Calculated properties

ordered Zr<sub>0.25</sub>Hf<sub>0.75</sub>N (I4/mmm), lattice parameters set to ZrTi<sub>3</sub>N<sub>4</sub> values | DFT-LDA | calculated E<sub>g</sub> 0.00 eV
CHf<sub>2</sub>N<sub>2</sub>Zr (Fmmm) | DFT (PBEsol) | calculated E<sub>g</sub> 0.00 eV